Simulation summary

With r2SCAN+rVV10, we obtain for KCuPu2Te4 [#63] a mean K Bader volume of 22.0 Å³, a mean Cu Bader volume of 16.4 Å³, a mean Pu Bader volume of 23.0 Å³ and a mean Te Bader volume of 43.3 Å³.